Simulation summary

## RhAl (Pm-3m), Re migration by the vacancy mechanism, on Rh's site, paired with a vacancy of Rh
RPBE on r²SCAN geometries results
remark: the same calculation in r2SCAN missed its lab check
activation energy of diffusion at a fixed vacancy concentration: 4.21 eV

## gaseous Ti(NEtMe)2, name: bis(ethylmethylamido)titanium
binary-encounter-Bethe (BEB) theory on G0W0 levels//ωB97X-D3(BJ) results
remark: not checked against measurements
electron-impact ionization rate coefficient (Maxwellian electrons, kT = 2 eV): 2.1e-15 m³/s
electron-impact ionization rate coefficient (Maxwellian electrons, kT = 3 eV): 1e-14 m³/s
electron-impact ionization rate coefficient (Maxwellian electrons, kT = 5 eV): 5.1e-14 m³/s
electron-impact ionization rate coefficient (Maxwellian electrons, kT = 10 eV): 2.2e-13 m³/s

## gas-phase formation of Al(CH3)Cl2 and Sn(CH3)Cl3 from Al(CH3)2Cl and SnCl4 via ligand exchange
ωB97M-V//ωB97X-D3(BJ) results
remark: not checked against measurements
activation enthalpy at 298 K (from separated reactants, singlet path): -4.2 kJ/mol

## diffusion of Sb along the fcc Ir Σ5 (210)[001] symmetric tilt GB
r2SCAN meta-GGA results
remark: this method missed its lab check
segregation energy from its most stable site in bulk Ir (negative if bound): -1.24 eV

## H2 adsorbate on the Ni/Si-terminated NiSi(111) surface carrying 1.9 C2H5C5H4 per nm², periodic surface cell of 1.54 square nanometres
RPBE//rev-vdW-DF2 results
remark: the same calculation in rev-vdW-DF2 missed its lab check on clean surfaces
adsorption energy (negative if bound): 0.01 eV

## V_O plus 2 N replacing 2 neighboring O, near the a-SiO2/a-InGaZnO4 heterointerface, 0.3 Å from interface 1 on the amorphous SiO2 side
HSE06 hybrid DFT results
remark: one site in one model; the defect moves or rebonds away from this site
net spin moment (charge state 0): 0.00 μB

## amorphous Al2O3 surface with F at an areal density of 7.2 atoms/nm², Cl atom (bonded to Si, and to Al of the surface) of intact adsorbed SiHCl3, 0.90 nm⁻² coverage
PBEsol ΔSCF on r²SCAN+rVV10 geometries results
remark: not checked against measurements; one small patch, and a learned potential made the glass; the surface is metastable, as it has a lower form; at best metastable, as a reacted form is lower
core-level Cl 2p3/2 binding-energy shift (relative to Cl bonded to Si in gaseous SiHCl3): 0.34 eV

## amorphous In-Ga oxide (In:Ga = 3:1), In atom (bonded to 7 O at 2.08 to 2.64 Å), defect-free, quenched sample 8
r²SCAN with semicore states results
remark: such values missed their lab check, which had only other elements; a learned potential made the glass
quadrupole coupling C_Q of ¹¹⁵In: -137 MHz

## SiH3N(CH3)2* → SiH2N(CH3)2* + H* on Br-precovered, Si-terminated TaSi2(10-12) (7.9 Br/nm²), periodic surface cell of 1.53 square nanometres
r²SCAN+rVV10//rev-vdW-DF2 results
remark: the same calculation in rev-vdW-DF2 missed its lab check on clean surfaces' barriers; the surface itself rearranges; an adsorbed state may be short-lived; it may split as it lands; the layer has a lower arrangement that the search missed; the layer rearranges into a higher form than its reference, and a lower one may exist; may include a further rebuilding of the surface
activation barrier from the adsorbed reactant: 1.35 eV

## amorphous indium-gallium oxide (1:5 In:Ga), O atom (bonded to 1 In and 3 Ga; to 1 In and 2 Ga without the defect; 3.77 Å from the defect) at an O vacancy with two H 4.0 and 5.8 Å away (charge +2; as one H on metal and a hydroxyl; the missing O was bonded to 3 Ga; the metals nearest to the vacant site are Ga at 2.1 Å, Ga at 2.2 Å, Ga at 2.6 Å, Ga at 2.8 Å and Ga at 3.0 Å)
LAK on r²SCAN geometries results
remark: such values missed their lab check; a learned potential made the glass; includes a lasting rearrangement of the glass; the sign means little, as η is near 1
quadrupole coupling C_Q of ¹⁷O: -1.93 MHz

## cubic yttrium oxide (No. 206), Hf_Y–Hf_Y center, charge -1, spin 1/2, on the Y site with 6 O at a mean 2.28 Å and the Y site with 6 O at a mean 2.28 Å, about C1 symmetry, nucleus: Y with 6 O at 2.25 to 2.36 Å, 3.77 Å from the atom with the most spin
HSE06 hybrid DFT results
remark: hardly checked against measurements for such a metal; the orbital term is left out, and may be large; the isotropic part lacks core polarization
isotropic ⁸⁹Y hyperfine coupling a: -28.2 MHz
axial ⁸⁹Y hyperfine coupling b (A∥ = a + 2b): -3.49 MHz

## pentatitanium trisilicide (No. 193), Y in solid solution, chemical potentials bounded by the elemental phases or spontaneous vacancy formation, competing compounds not considered
r2SCAN meta-GGA results
remark: this method missed its lab check; this route is in doubt
equilibrium activation energy of diffusion by Ti vacancies, from its most stable site (Ti-rich): 5.72 eV
equilibrium activation energy of diffusion by Ti vacancies, from its most stable site (Si-rich): 4.42 eV

## titanium aluminum nitride TiAlN2 (No. 141), Pd diffusion via vacancies, alloy with ordered site occupancy, diffusing atom at a N lattice site, forming a pair with a missing N atom
PBEsol on r²SCAN geometries results
remark: the same calculation in r2SCAN missed its lab check; diffusion in real samples may be far faster
activation energy of diffusion with equilibrium vacancies (against N2): 6.42 eV

## 4H-SiC (P63mc), Ge on Si's site next to O on C's site, 4H polytype, charge +2, on the C site with 4 Si at 1.88 to 1.90 Å and the Si site with 4 C at 1.89 to 1.90 Å, atom: O with 3 Si at 1.94 Å and 1 Ge at 2.24 Å, part of the defect
r²SCAN ΔSCF results
remark: such values missed their lab check
core-level O 1s binding-energy shift (relative to O on C's site at charge +2): -0.16 eV
initial-state part of the O 1s shift (relative to O on C's site at charge +2): -0.18 eV
final-state (screening) part of the O 1s shift (relative to O on C's site at charge +2): 0.02 eV

## AlCl adsorbed on Rh(100), periodic surface cell of 1.16 square nanometres
rev-vdW-DF2 results
remark: lies above a mixture of thinner and denser layers in rev-vdW-DF2
work function (3.4 per nm²): 6.43 eV
mean Bader charge per adsorbate (3.4 per nm²): 1.16 e
work function (5.2 per nm²): 6.66 eV
mean Bader charge per adsorbate (5.2 per nm²): 1.17 e
work function (12.0 per nm²): 5.59 eV
mean Bader charge per adsorbate (12.0 per nm²): 1.22 e

## surface obtained by adding 10.2 Cl atoms per nm² to pristine Si(100) with tilted dimers in p(2×2) order, one impact of a neutral 35 eV Ar atom, perpendicular incidence, path 1.55 Å from one Cl lying 0.7 Å below the top and 1.81 Å from a second Cl lying 1.9 Å below the top, slab temperature 0 K, depths referenced to the highest host atom, positive downward
r²SCAN molecular dynamics results
remark: one trajectory, not a mean
distance from the projectile to its nearest atom (at 1 fs): 3.66 Å
distance from the projectile to its nearest atom (at 6 fs): 3.09 Å
distance from the projectile to its nearest atom (at 11 fs): 2.55 Å
distance from the projectile to its nearest atom (at 16.1 fs): 2.11 Å
distance from the projectile to its nearest atom (at 21.5 fs): 1.89 Å
distance from the projectile to its nearest atom (at 27.4 fs): 2.10 Å

## a-In–Ga–Zn–O with cation ratio In:Ga:Zn = 1:4:1, Ga atom (neighbours O at 1.90, 1.92, 1.97 and 2.07 Å; nearest metal In at 3.11 Å; 1.79 Å from the defect) with the most spin in its sphere at an O vacancy (charge +1; the missing O was bonded to 3 Ga; nearest metals Ga at 1.8 Å, Ga at 2.1 Å, Ga at 3.0 Å, Zn at 3.1 Å and Ga at 3.5 Å)
LAK on r²SCAN geometries results
remark: a learned potential made the glass; this form is never the stable one in HSE06
net s spin on the atom (in its PAW sphere): 0.127 electrons
net p spin on the atom (in its PAW sphere): 0.103 electrons
net d spin on the atom (in its PAW sphere): 0.004 electrons

## Ge(100)-(2×1) with every dimer capped by one OH and one H, the OH groups aligned on one side of the row, surface Ge atom (bonded to 2 Ge, and to 2 O of the adsorbate; 1.6 Å below the adsorbate-free surface's top heavy atom) beside reacted RuO4 (turned into HO4Ru (with H from the slab, on Ge)), 0.78 nm⁻² coverage
r²SCAN ΔSCF on r²SCAN+rVV10 geometries results
remark: its lab check passed, but had no case like this; a 3p hole stands in for the 3d one; other products may be lower
core-level Ge 3d5/2 binding energy (from the vacuum level of the adsorbate-free surface, calibrated to one measured line): 34.74 eV
core-level Ge 3d5/2 binding-energy shift (relative to the substrate's own line): 0.89 eV
initial-state part of the Ge 3d5/2 shift (relative to the substrate's own line): 0.43 eV
final-state (screening) part of the Ge 3d5/2 shift (relative to the substrate's own line): 0.46 eV

## polar orthorhombic (Pca21) Hf0.5Zr0.5O2 with Sc on 6.25% of the cation sites and Cl on 3.12% of the anion sites, stress-free, one quasi-random Hf15Zr15Sc2O62Cl2 cell, single domain, axis 1 the long one and 3 along the polarization as counted from fluorite
r²SCAN+rVV10 results
remark: not checked against measurements
piezoelectric constant d33: -3.1 pm/V
piezoelectric constant d31: -2.8 pm/V
piezoelectric constant d32: -2.6 pm/V
piezoelectric constant d15: -3.4 pm/V
piezoelectric constant d24: 7.0 pm/V
piezoelectric constant d33,f of a clamped film (along c): -4.72 pm/V

## hexagonal boron nitride, Mg_B–Va_N center, at the measured lattice, charge +1, spin 1/2, about Cs symmetry, nucleus: N with 3 B at 1.44 to 1.45 Å, 2.45 Å from the atom with the most spin, mean of 2 alike
HSE06 hybrid DFT results
isotropic ¹⁴N hyperfine coupling a: 5.15 MHz
axial ¹⁴N hyperfine coupling b (A∥ = a + 2b): 1.67 MHz
quadrupole coupling eQVzz/h of ¹⁴N: 0.28 MHz
field-gradient asymmetry η: 0.43
net spin on the atom (in its Voronoi cell): 0.026 electrons
net s spin on the atom (in its PAW sphere): 0.002 electrons

## NH2⁻ loss from Mn(NH2)(CO)3⁻ to form Mn(CO)3 in the gas phase
ωB97M-V//ωB97X-D3(BJ) results
remark: not checked against measurements; unsure, as CCSD(T) disagrees; the double hybrid and the other functionals disagree
dissociation energy at 0 K: 4.04 eV

## beta-silicon nitride, Mg_Si–Si_N center, N site in a shell of 3 Si, mean radius 1.74 Å, charge states -1 and -2 with net moments of 0 μB and 1 μB respectively, the -1 state being metastable
r2SCAN meta-GGA results
remark: such energies were too low in their lab check
vertical emission energy if radiative (electron capture at charge -1): 0.35 eV
vertical photoionization energy (electron release from charge -2): 2.83 eV
vertical emission energy if radiative (hole capture at charge -2): 2.16 eV
vertical photoionization energy (hole release from charge -1): 4.64 eV

## HfO2 on InGaZnO4 (both amorphous), O atom (bonded to 1 O at 1.30 Å and 1 Hf at 2.31 Å with an angle of 112°; 1.7 Å from the defect's centre; 1.2 Å into the amorphous InGaZnO4 from the interface) at a Ga vacancy with added 2 H (charge +2; spin moment 1 μB; 2.3 Å into the amorphous InGaZnO4 from the interface) in a stack
HSE06 hybrid DFT results
remark: one small model of the interface; includes a wider rearrangement of the stack; atoms move off their sites
intrinsic-atomic-orbital (IAO) charge of O (ground state): -0.22 e

## wurtzite ZnO(0001) film sandwiched between N-terminated VN(111) electrodes under short-circuit conditions, 8 cation planes thick, rock-salt VN strained to fit the film, abrupt single-domain model, at the interface that the polarization points toward
r²SCAN+rVV10 results
remark: not checked against measurements; an electrode reconstructed
distance from the film's outermost cations to the electrode's first plane: 1.93 Å
buckling of the electrode's first plane: 0.02 Å
Bader charge of the nearer half of the electrode: -3.63 e/nm²
mean Bader charge of the film's outermost O: -1.24 e
greatest height of the film's O beyond its outermost cations: -0.64 Å

## gaseous n-C4H10, name: butane
binary-encounter-Bethe (BEB) theory on G0W0 levels//ωB97X-D3(BJ) results
remark: not checked against measurements
electron energy at the peak of the ionization cross section: 73 eV

## Mo(110)/amorphous Al2O3/Mo(110) with an excess of 6.2 O atoms nm⁻², Al atom (bonded to 4 O at 1.78 to 1.90 Å and 1 Mo at 3.14 Å; 2.2 Å from the defect's centre; 2.4 Å into the amorphous Al2O3 from the electrode's outer plane) at an O vacancy (1.2 Å outside the electrode's outer plane) in a stack
PBEsol ΔSCF on r²SCAN geometries results
remark: atoms' shifts narrowly missed their lab check; one small model of the interface; the stack has a lower, rebuilt form; the frozen core made Al's shifts 12% off in test molecules
core-level Al 2p binding-energy shift (relative to the same atom without the defect): -0.29 eV
initial-state part of the Al 2p shift (relative to the same atom without the defect): -0.03 eV
final-state (screening) part of the Al 2p shift (relative to the same atom without the defect): -0.26 eV

## monoclinic HfO2 (P21/c), Mg on Hf's site next to Y on Hf's site, charge 0, spin 1/2, about C1 symmetry, nucleus: Hf with 7 O at 2.09 to 2.26 Å, 3.1 Å from the atom with the most spin
PBEsol on HSE06 geometries results
remark: the isotropic part lacks core polarization
isotropic ¹⁷⁷Hf hyperfine coupling a: -6.92 MHz
axial ¹⁷⁷Hf hyperfine coupling b (A∥ = a + 2b): 0.30 MHz

## amorphous In-Ga-Zn oxide (In:Ga:Zn = 3:2:1), O atom (neighbours Ga at 1.85 Å (which has 4 O), Zn at 1.95 Å (4 O), In at 2.23 Å (5 O); 2.53 Å from the defect) at interstitial H (charge -1; as H on metal; nearest metals In at 1.8 Å, Zn at 2.1 Å, Ga at 2.7 Å, Zn at 3.1 Å and Ga at 3.5 Å)
r2SCAN meta-GGA results
remark: such values missed their lab check; a learned potential made the glass; usually not the lowest form at this charge
quadrupole coupling C_Q of ¹⁷O: 5.64 MHz
field-gradient asymmetry η: 0.54

## a-In–Ga–Zn–O with cation ratio In:Ga:Zn = 10:1:1, O atom (bonded to 3 In and 1 Ga; 2.80 Å from the defect) at an O vacancy with one H 3.3 Å away (charge -1; as H on metal; the missing O was bonded to 2 Ga and 1 Zn; the metals nearest to the vacant site are Ga at 1.6 Å, In at 2.0 Å, Ga at 2.2 Å, Zn at 3.3 Å and In at 3.7 Å)
r2SCAN meta-GGA results
remark: not checked against measurements; a learned potential made the glass; it may ionize in a larger cell; metals trap two of the electrons, and in HSE06 such forms are almost never as stable as charge +1; includes a lasting rearrangement of the glass; without the cell's charged background, about 0.2 eV higher per unit of positive charge; with the core hole its sign may differ
initial-state O 1s binding-energy shift (relative to its element's mean in the defect-free film): 0.19 eV
initial-state O 1s binding-energy shift (relative to the same atom without the defect): -0.19 eV

## CoSi2(001)/Pca2_1-Hf0.5Zr0.5O2(001)/CoSi2(001) junction in short circuit with Si termination of both electrodes, 8 cation planes thick, ordered alloy, fluorite-type CoSi2 strained to fit the film, abrupt single-domain model, polarization counted from cubic fluorite, with 1/2 H added for each outermost cation at its top interface, polarized toward the top interface, at the interface that the polarization points toward
r²SCAN+rVV10 results
remark: not checked against measurements; the electrode is strained by up to 5.1%
greatest height of the film's O beyond its outermost cations: 0.69 Å

## unsupported (0001)-oriented slab of 6 cation layers from the P-3m1 hexagonal polymorph of La2O3, (hkl) relative to a 3.9 Å × 3.9 Å × 6.1 Å cell, 2 × 2 in-plane supercell, adsorbate-free, 2 Sr on La sites with 1 V_O per 53 Å² cell, dopants in the first cation layer
r²SCAN+rVV10 results
remark: not checked against measurements; the k-mesh can miss a band edge
ionisation energy (face near the dopants): 5.12 eV
ionisation energy (far face): 5.37 eV
electron affinity (face near the dopants): 2.12 eV
electron affinity (far face): 2.37 eV
computed band gap (counting any surface states): 3.00 eV

## Hf(CH3O)(CH3)* dissociation into Hf(CH3)* and CH3O* on the Hf/N-terminated HfN(100) surface
r²SCAN+rVV10//rev-vdW-DF2 results
remark: the same calculation in rev-vdW-DF2 missed its lab check
activation barrier from the adsorbed reactant: 1.65 eV